Calculated properties

cesium bismuth fluoride (CsBiF4) in No. 166, under 3 GPa
functional: r2SCAN
relative change in volume ΔV/V_0: -5.138 %

Si5C3Ge2 in No. 119, under 1.5 GPa
functional: PBE
relative change in volume ΔV/V_0: -1.125 %